Calculated properties

Task: estimate the PBEsol on r2SCAN geometries result for Si on Ru's site in amorphous Ru72B28 (mean over sites) (remark: the same calculation in r2SCAN missed its lab check; a learned potential made the glass; some hops end in hardly any well; other atoms move most in some hops; some hops differ from the host atom's; sites were chosen for an easy hop of the host's atom).
Answer: relative activation energy for vacancy hopping vs Ru (barrier difference less binding) -0.12 eV

Task: estimate the PBEsol on r2SCAN geometries result for In_Ru substitutional defect in amorphous Ru50Zr50 (arithmetic mean over sites) (remark: the same calculation in r2SCAN missed its lab check; a learned potential made the glass; some hops differ from the host atom's; sites were chosen for an easy hop of the host's atom).
Answer: relative activation energy for vacancy hopping vs Ru (barrier difference less binding) -0.21 eV